Calculated properties

| formula | case | method | remark | result |
|---|---|---|---|---|
| amorphous In-Ga-Zn oxide (In:Ga:Zn = 1:2:1) | Ga atom (bonded to 4 O; 3.98 Å from the defect) at interstitial H (charge -1; as H on metal; nearest metals Ga at 1.7 Å, In at 2.1 Å, Zn at 3.5 Å, Ga at 3.6 Å and Ga at 3.8 Å) | HSE06 on r2SCAN geometries | such values missed their lab check; a learned potential made the glass; usually not the lowest form at this charge; includes a lasting rearrangement of the glass | quadrupole coupling C_Q of ⁷¹Ga -18.9 MHz |
| amorphous In-Ga-Zn oxide (In:Ga:Zn = 2:3:1) | Ga atom (with a share of the trapped electrons; neighbours O at 1.82, 1.88 and 1.94 Å; nearest metal Zn at 2.45 Å; 1.28 Å from the defect) at an O vacancy (charge 0; the missing O was bonded to 1 In, 1 Ga and 2 Zn; nearest metals Ga at 1.3 Å, Zn at 1.8 Å, Zn at 1.9 Å, In at 2.4 Å and In at 3.3 Å) | LAK on r2SCAN geometries | such values missed their lab check; a learned potential made the glass | quadrupole coupling C_Q of ⁷¹Ga 20.8 MHz; field-gradient asymmetry η 0.54 |
| the gas-phase ion-pair formation e⁻ + SiF3(OAc) → SiF3⁻ + OAc⁺ (rearranged) + e⁻ | - | CCSD(T)//ωB97X-D3(BJ) | not checked against measurements | thermochemical threshold energy at 0 K 10.76 eV |
| monoclinic HfO2 | Ca_{Hf}–S_{O}, charge state +1, total spin 1/2, O site with CN = 3 (avg. O–Hf 2.08 Å), point group ≈ C1 | HSE06 | this charge is never the stable one | net spin on all the Ca atoms 0.02 electrons; net spin on all the Hf atoms 0.01 electrons; net spin on all the O atoms 0.49 electrons; net spin on all the S atoms 0.48 electrons |